| crystal | space group | functional | magnetic moment per atom [μ_B/atom] |
|---|---|---|---|
| FeLiK2O3 | Cmme, orthorhombic | DFT (r2SCAN) | 0.00 |